First-principles data

[r2SCAN] Y3ONSe2 (space group C2/m), at a temperature of 600 K: force from third-order IFCs as % of that from second-order IFCs at classical thermal displacements = 21, percentage contribution of four-phonon processes to the scattering of heat-carrying phonons = 17, percentage of lattice thermal conductivity from wave-like tunnelling = 12